Simulation summary

[r2SCAN meta-GGA] Mo2NiB2 in P4/mbm, (221) surface, no spin: γ_surf = 3.31 J m-2
[r2SCAN meta-GGA] Ba₃YN₃ in C2/m, #12: atomic volume = 27.6 Å³ per atom
[PET-OMat, harmonic, on a structure that the potential relaxed and DFT didn't] YMnInO₅ in Pbam, #55: frequency of the softest zone-centre optic mode with a machine-learning interatomic potential (negative when imaginary) = 57 1/cm, highest Γ-point phonon frequency without LO-TO splitting (machine-learning potential) = 690 1/cm, lowest phonon frequency at cell-doubling wavevectors from a machine-learning potential (negative if imaginary) = 46 1/cm, largest imaginary phonon frequency from a machine-learning potential (given as negative, 0 if none) = 0 1/cm, MLIP maximum phonon frequency = 692 1/cm, average vibrational frequency calculated with a machine-learned force field = 345 1/cm
[r2SCAN meta-GGA] Ag2InI5 in C2: compression modulus = 9 GPa